Simulation summary

Task: estimate the r2SCAN+rVV10 result for CsHoIn2Br6 (R3).
Answer: electron DOS effective mass 3.3 mₑ, effective density of states in the conduction band at 300 K 1.5e+20 per cm³, CB1–CB2 separation 0.23 eV, hole mass 2.2 mₑ, effective hole mass for density of states calculations 2.0 mₑ and effective valence band density of states (300 K) 7.4e+19 per cm³

Task: estimate the r2SCAN+U result for Cs2LiCeI6 (Fm-3m).
Answer: saturation magnetization 0.026 T